Simulation summary

| Formula | Case | Method | Remark | Position of the 0/-1 charge transition level relative to the valence-band maximum of 4H-SiC [eV] | Position of the -1/-2 charge transition level relative to the valence-band maximum of 4H-SiC [eV] |
|---|---|---|---|---|---|
| a C vacancy near the interface of SiO2 on 4H-SiC(1-100) | 2.1 Å into the 4H-SiC from interface 2, at a site bonded to 4 Si | r²SCAN | one site in one model; the same calculation in HSE06 missed its lab check | 2.19 | 2.53 |